Computed values

According to r2SCAN, the (010) surface of Nb2WTiO8 (space group Cmmm) (6.9 Å film) has a DOS within ~0.2 eV of E$_F$ of 0.530 states/eV per atom.

According to mBEEF, hexagonal NiMn$_3$ (space group P6$_3$/mmc, hexagonal) has a DOS within ~0.2 eV of E$_F$ of 0.613 states/eV per atom.

According to AM05, the hexagonal Cu$_4$Ti$_3$Si$_2$ (10-10) surface (space group P-62m, hexagonal) (film thickness 5.2 Å) has a DOS within ~0.2 eV of E$_F$ of 0.928 states/eV per atom.

At the BLYP level, V4Cr3 (space group Cm) shows a DOS within ~0.2 eV of E$_F$ of 0.989 states/eV per atom.

At the r2SCAN level, the tetragonal NiRu$_4$Y$_5$ (101) surface (space group P4/mmm, tetragonal) (film thickness 13.2 Å) shows a DOS within ~0.2 eV of E$_F$ of 0.625 states/eV per atom.

According to LDA, orthorhombic Zn$_2$Au$_2$Mg$_3$ (space group Cmmm, orthorhombic) has a DOS within ~0.2 eV of E$_F$ of 0.280 states/eV per atom.

At the r2SCAN level, a (101) film of ScZrSe (about 10 Å thick (on the ordered crystal's own axes)) shows a DOS within ~0.2 eV of E$_F$ of 0.922 states/eV per atom.

According to PBEsol, the rhombohedral InZn$_2$La$_4$ (0001) surface (space group R-3m, rhombohedral) (film thickness 8.4 Å) has a DOS within ~0.2 eV of E$_F$ of 1.380 states/eV per atom.